Calculated properties

| formula | space group | system | method | remark | result |
|---|---|---|---|---|---|
| Cd2SSe | - | sheet | DFT-r2SCAN | doubtful | IP 4.96 eV |
| AgPS | Pnma | +1.5% shear strain between [010] and [100] | DFT-HSE06 | - | theoretical energy gap 0.91 eV |